First-principles data

formula & symmetry & case & method & remark & result \\
\hline
rubidium ditungstate & P$\bar{1}$ & - & r2SCAN & - & heat of formation -2.38 eV per atom \\
tantalum hemicarbide & Cmce & - & r2SCAN & - & bulk elastic modulus 269 GPa \\
silicon diselenide & Ibam & point defect Al$_\text{Si}$ & the study of a defect (r2SCAN+rVV10, against HSE06's band edges) & - & E$_{form}$ (mid-gap Fermi level, growth conditions favoring the defect) 0.15 eV \\
BiFeO$_{4}$(100) & I4$_{1}$md & - & r2SCAN+U+rVV10 & - & WF 7.21 eV \\
La$_{2}$Mn$_{2}$Ni$_{15}$(0001) & R$\bar{3}$m & - & r2SCAN & - & specific surface energy 1.82 J m-2 \\
Be$_{2}$Al$_{5}$Si$_{2}$As$_{9}$ & C222 & - & HSE06 & - & computed E$_{gap}$ 1.61 eV \\
KNi$_{2}$Si$_{2}$ & I4/mmm & - & r2SCAN, with faces that a learned potential relaxed and DFT didn't & - & energy of formation of a 5 nm nanocrystal based on surface slabs optimised with an ML potential instead of DFT -0.072 eV per atom \\
FeAl$_{8}$(AsO$_{4}$)$_{9}$ & C2 & - & r2SCAN+U & the magnetic order is undecided & total magnetic moment per atom 0.09 μB/atom \\